BaPbHgF6 (space group P-6) | PBE0 | calculated minimum direct band gap: 5.41 eV | ρ: 7.96 g/cm3
HgSiO$_2$ (space group Fd$\bar{3}$m) | HSE06 hybrid DFT | calculated minimum direct band gap: 2.22 eV